First-principles data

[optB88-vdW] tetragonal BiSnInAu2Sb (space group P-4m2): electronic DOS in a window of about ±0.4 eV centered on the Fermi energy = 0.440 states/eV per atom
[PBEsol] FeIr3 (space group P4/mmm), +1.2% biaxial strain in the (110) plane: lattice strain perpendicular to the (110) planes = -0.601 %
[PBEsol] monoclinic Y2K2Se3S (space group Cm) (remark: doubtful: it relaxed to a cell whose proportions differ from the given one's by over 8%): V/N = 27.8 Å³ per atom
[PBEsol] trigonal Ga3AlSrBaO8 (space group P3): formation energy per atom = -2.48 eV/atom